{"formula": "rock-salt cadmium(II) telluride", "case": "+1.5% biaxial strain in the (110) plane, other dimensions held", "xc": "r2SCAN", "mean nearest-neighbour (NN) spacing [Å]": 3.065, "shortest Cd–neighbor distance in the first coordination shell [Å]": 3.065, "distance from Cd to its farthest first-shell neighbor [Å]": 3.088}
{"formula": "tetragonal Ba2AgAu4Sb3", "sg": "P-4m2", "xc": "vdW-DF-cx", "density of electronic states g(E) within roughly 0.2 eV on either side of the Fermi level [states/eV per atom]": 0.286}